- InTe(110) surface (C2/m, no. 12), slab thickness = 16.6 Å: HSE06 hybrid DFT electron affinity 4.90 eV